Simulation summary

At the r²SCAN+rVV10 level, trigonal Eu2TeI2 [P-3m1] shows a net magnetic moment of 2.80 μB per atom.

According to DFT (PBE), cubic MnPdF6 (manganese palladium fluoride) [Fm-3m] has a net magnetic moment of 0.62 μB per atom.

At the DFT (r2SCAN) level, Li5Ni2H13 [Cm] shows a net magnetic moment of 0.00 μB per atom.

At the hybrid DFT (HSE06) level, hexagonal K3Se2 (potassium selenide) [P-6] shows a net magnetic moment of 0.00 μB per atom.

According to DFT (r2SCAN), rhombohedral LiMg2HgF6 (lithium magnesium mercury fluoride) [R-3] has a net magnetic moment of 0.00 μB per atom.

At the optB86b-vdW level, hexagonal NaNbSe2 (sodium niobium selenide) [P63/mmc] shows a net magnetic moment of 0.00 μB per atom.

At the r²SCAN+U level, delafossite FeAgO2 [R-3m] shows a net magnetic moment of 0.00 μB per atom.

At the DFT (r2SCAN) level, rhombohedral DyMo6S8 (dysprosium molybdenum sulfide) [R-3] (remark: 4f moments left out) shows a net magnetic moment of 0.00 μB per atom.

According to r²SCAN+rVV10, Si2H6ClF [Pc] has a net magnetic moment of 0.00 μB per atom.

According to DFT (r2SCAN), tetragonal LaTaO4 (lanthanum tantalum oxide) [I41/a] has a net magnetic moment of 0.00 μB per atom.

At the DFT (r2SCAN) level, cubic PdSnSb (palladium tin antimonide) [F-43m] shows a net magnetic moment of 0.00 μB per atom.

At the DFT (r2SCAN) level, V3Cr2OsSi2 [P-4m2] shows a net magnetic moment of 0.61 μB per atom.

According to DFT (PBE), tetragonal NaLiS (sodium lithium sulfide) [P4/nmm] has a net magnetic moment of 0.00 μB per atom.

According to DFT (r2SCAN), BaSrPb [Pnma] has a net magnetic moment of 0.00 μB per atom.

According to DFT (r2SCAN), monoclinic intermetallic Hf2NiPt [P21/m] has a net magnetic moment of 0.00 μB per atom.

At the DFT (r2SCAN) level, cubic PdO (palladium oxide) [Fm-3m] shows a net magnetic moment of 0.00 μB per atom.